| Compound | Symmetry | Theory | Result |
|---|---|---|---|
| GaAl<sub>2</sub>BAs<sub>4</sub> | R3m | PET-OMat-S (machine-learned potential) | G<sub>Hill</sub> 42.66 GPa; Hill-averaged Young's modulus 106.6 GPa; stiffness matrix element C11 126.3 GPa; stiffness matrix element C12 41.81 GPa; stiffness matrix element C13 35.84 GPa; stiffness matrix element C33 161.4 GPa |
| PdPt<sub>3</sub>Ag<sub>4</sub> | C222 | PET-MAD-S 1.6 (machine-learned potential) | G<sub>Hill</sub> 39.26 GPa; Hill-averaged Young's modulus 108.1 GPa; largest normal-mode wavenumber at the simulation cell's Brillouin-zone center 190.4 1/cm; mixing enthalpy with respect to I41/amd PdAg and I41/amd PtAg -5.772 meV atom⁻¹; ν<sub>VRH</sub> 0.377; polycrystalline longitudinal sound velocity 3.715 km/s |
| Co2NbSi2 | I4/mmm | PET-OMat-S (machine-learned potential) | G<sub>Hill</sub> 97.29 GPa; Hill-averaged Young's modulus 251.0 GPa; stiffness matrix element C11 315.9 GPa; stiffness matrix element C12 142.5 GPa; stiffness matrix element C13 136.1 GPa; stiffness matrix element C33 333.2 GPa |
| Nb<sub>2</sub>HgCl<sub>6</sub> | C2/m | rVV10 | G<sub>Hill</sub> 9.47 GPa; Hill-averaged Young's modulus 24.92 GPa; ν<sub>VRH</sub> 0.316 |
| YTeH | P6<sub>3</sub>/mmc | PET-OMat-S (machine-learned potential) | G<sub>Hill</sub> 49.94 GPa; Hill-averaged Young's modulus 114.3 GPa; stiffness matrix element C11 131.6 GPa; stiffness matrix element C12 31.96 GPa; stiffness matrix element C13 21.22 GPa; stiffness matrix element C33 84.54 GPa |
| Ni<sub>2</sub>As | Fm-3m | MACE-MPA-0 (machine-learned potential) | G<sub>Hill</sub> 34.99 GPa; Hill-averaged Young's modulus 97.53 GPa; stiffness matrix element C11 175.8 GPa; stiffness matrix element C12 141.7 GPa; stiffness matrix element C44 56.28 GPa; ν<sub>VRH</sub> 0.394 |
| MnMoAl | P4/nmm | MACE-MPA-0 (machine-learned potential) | G<sub>Hill</sub> 73.47 GPa; Hill-averaged Young's modulus 187.2 GPa; stiffness matrix element C11 199.1 GPa; stiffness matrix element C12 102.1 GPa; stiffness matrix element C13 106.2 GPa; stiffness matrix element C33 219.3 GPa |
| ordered Cd<sub>0.75</sub>Zn<sub>0.25</sub>Te | P3m1 | PET-OMat-S (machine-learned potential) | G<sub>Hill</sub> 14.48 GPa; Hill-averaged Young's modulus 38.27 GPa; stiffness matrix element C11 55.26 GPa; stiffness matrix element C12 28.64 GPa; stiffness matrix element C13 21.61 GPa; stiffness matrix element C33 67.62 GPa |